First-principles data

When arsenic substituting for oxygen (AsO) in wurtzite zinc oxide (P6₃mc) (total spin moment of 1 μB in the 0 charge state and 0 μB in the -1 charge state) is calculated with DD-r2SCAN (remark: such values missed their lab check), the ΔE_rel at q = 0, initial geometry q = -1 is 0.65 eV, the HR factor, q = 0, starting at the q = -1 geometry is 20, the effective vibrational quantum ħΩ at charge 0 along the generalized coordinate Q between charge states 0 and -1 is 25 meV, the ΔE_rel at q = -1, initial geometry q = 0 is 0.66 eV, the HR factor, q = -1, starting at the q = 0 geometry is 20 and the effective vibrational quantum ħΩ at charge -1 along the generalized coordinate Q between charge states 0 and -1 is 26 meV.
We ran DD-PBE0 on HSE06 geometries on vanadium (V, which isn't a vacancy) on Hf's site in monoclinic HfO2 (P21/c) (charge +2, spin 1/2, about C1 symmetry, nucleus: O with 1 V at 1.73 Å and 2 Hf at 2.25 to 2.44 Å, 2.58 Å from the atom with the most spin) (remark: a lower, rearranged state exists) and found that its ¹⁷O A_iso is -5.15 MHz, its anisotropic ¹⁷O hyperfine coupling constant b (A∥ = a + 2b) is -4.89 MHz, its oxygen-17 quadrupole coupling constant (QCC) is -1.75 MHz and its atomic spin population (Voronoi partitioning) is 0.027 electrons.
We ran rev-vdW-DF2 on the band of the O-H stretch of hydrogen-bonded OH bonded to Hf and Si (one mode per cell) at the reacting site after the step O-HfCl3* + H2 → O-HfHCl2* + HCl (earlier: HfCl4 binds at O-H and loses Cl as HCl) on (101) surface of α-cristobalite SiO₂ with 4.9 Q³ silanols/nm² (simulation cell of 1.6 nm²) (remark: such values missed their lab check in r2SCAN+rVV10; the product may have lower forms) and found that its vibrational frequency in the harmonic approximation is 3409 cm^-1.
We ran rev-vdW-DF2 on the reaction Ru(CH2C(CH)CH2)(CO)3* → Ru(CO)3* + CH2C(CH)CH2* on Ru(0001) precovered with 12.6 O per nm² (1.59 nm² cell) (remark: the barrier may be too high, as the path starts above the reactants' lowest state) and found that its dTS(Ru-C), breaking bond is 3.20 Å, its ν_imag of the transition state (magnitude, slab frozen) is 32 cm^-1, its net Bader charge on the adsorbate in the activated complex is 0.50 e and its ZPVE correction to the forward barrier height is -0.01 eV.
When a shorted capacitor of tetragonal (P4mm) KNbO3 (001) between VN(001) electrodes (16 cation planes thick, ending in NbO2 below and KO above, rock-salt VN strained to fit the film, started as one domain, polarized away from the top interface, at the interface that the polarization points toward) is calculated with r2SCAN+rVV10 (remark: not checked against measurements), the interfacial O–V contact density (O in the film, V in the electrode) is 12.7 per nm², the smallest interatomic separation between film-side O and electrode-side V is 2.03 Å, the ⟨d⟩ of O(film)–V(electrode) contacts is 2.06 Å, the interfacial Nb–N contact density (Nb in the film, N in the electrode) is 6.3 per nm², the min. contact length (film Nb to electrode N) is 2.21 Å and the average length of interfacial contacts between Nb atoms of the film and N atoms of the electrode is 2.21 Å.
When the arsenic-magnesium pair (AsSi–MgSi) in 4H-silicon carbide (P6₃mc) (4H polytype, charge 0, spin 1/2, on the quasi-cubic site of Si and the quasi-cubic site of Si, about C1 symmetry, nucleus: As with 4 C at 1.86 to 1.93 Å, part of the defect, 5.01 Å from the atom with the most spin) is calculated with PBEsol on HSE06 geometries (remark: the isotropic part lacks core polarization; in a test radical the isotropic part was over 25% off the all-electron value), the Fermi contact hyperfine constant of ⁷⁵As is 1.24 MHz and the b(⁷⁵As) (anisotropic hf term, A∥ = a + 2b) is 1.31 MHz.
We ran RPBE//rev-vdW-DF2 on the reaction Al(CH3)(Cp)* → Al(Cp)* + CH3* on Al/Cu-terminated θ-CuAl2(101) (remark: this method puts whole depositions too far uphill) and found that its ΔE_rxn (species adsorbed separately) is -0.43 eV.
When oxygen-doped 2H-MoTe₂ (P63/mmc) at a doping concentration of 1.6×10²¹ cm⁻³ (6.25% of Te sites) (bulk layered host at its undoped r2SCAN+rVV10 lattice constants, regularly spaced neutral dopants, without spin-orbit effects) is calculated with HSE06 on r2SCAN+rVV10 geometries (remark: not checked against measurements), the number of free charge carriers in the host bands per impurity atom is 0.00 and the theoretical band gap Eg of the undoped host is 1.180 eV.